DFT results

2H-WSe2 (P63/mmc) with Re on 12.5% of the W sites (2.0×10²¹ cm⁻³), bulk layered crystal, periodic array of neutral dopants, at the undoped r2SCAN+rVV10 lattice, site symmetry mm2, no spin-orbit coupling
functional: HSE06 on r2SCAN+rVV10 geometries
remark: not checked against measurements; another form is close in energy, and other methods may prefer it; its carriers are neither clearly free nor bound
band center of the majority-spin Re d impurity band in the conduction band relative to E$_{VBM}$: 2.38 eV
bottom of the majority-spin rhenium d band within the conduction band above the valence-band edge: 2.02 eV
E$_{top}$ − E$_{VBM}$ of the majority-spin Re d resonance in the conduction band: 2.91 eV
electron filling of the spin-majority Re d-derived level in the conduction band: 0.0 %
Re contribution to the Re d level in the conduction band, majority-spin channel: 35 %